Calculated properties

* CrRh3(111) slab in No. 221, film 4.3 angstroms in thickness: DFT-PBEsol spin polarization near the Fermi level 36.74 %, maximum local spin moment 2.029 μ_B
* L21 Cu2InSm(110) slab, film 4.7 angstroms in thickness: DFT-PBEsol (remark: not the ground state) spin polarization near the Fermi level 79.77 %